We ran HSE06 on neutral interstitial sulfur in Cd3Zn4S7 in #8 (28-atom cell, μi = μi(pure element)) (remark: doubtful: it includes the strain energy of another functional's geometry) and found that its formation enthalpy is 1.81 eV.